DFT results

Formula & Symmetry & Case & Functional & Net spin moment of the cell [μB] & Largest spin moment on one atom [μB] \\
\hline
LiNbO2 & P63/mmc & Co substituting for Li, 1 in 8 & LDA (VWN) & 2 & 1.876 \\
CsLaCdTe3 & Cmcm & La_Cd^0, 36-atom supercell & AM05 & 1 & 0.192 \\
Cs2BaThS4 & P2/m & As substituting for S (next to 1 Th), 6.25% As & GGA-PBEsol & 1 & 0.544 \\
RbKCaH4 & I4mm & V_Ca^0, 35-atom supercell & SCAN & 2 & 0.310 \\